{"formula": "corundum (alumina)", "case": "chlorine–nitrogen defect pair (Cl_O–N_O), charge +1, spin 1/2, about C1 symmetry, nucleus: Al with 4 O at 1.75 to 2.13 Å, 1 N at 2.02 Å and 1 Cl at 2.15 Å, 2.02 Å from the atom with the most spin", "xc": "DFT-HSE06", "remark": "the isotropic part lacks core polarization", "principal ²⁷Al hyperfine coupling of smallest magnitude [MHz]": -1.01, "intermediate-magnitude principal value of the ²⁷Al hyperfine tensor [MHz]": -1.25, "principal ²⁷Al hyperfine coupling of largest magnitude [MHz]": 7.56}